{"compound": "elemental silicon-I", "system": "substitutional Al neighboring substitutional Au (Al_Si–Au_Si), charge -1, spin 1/2, about Cs symmetry, nucleus: Si with 4 Si at 2.36 Å, 3.82 Å from the atom with the most spin, mean of 2 alike", "method": "HSE06", "remark": "the isotropic part lacks core polarization", "isotropic ²⁹Si hyperfine parameter A_iso [MHz]": -23.2, "anisotropic HF interaction constant b for ²⁹Si (defined by A∥ = a + 2b) [MHz]": -4.18}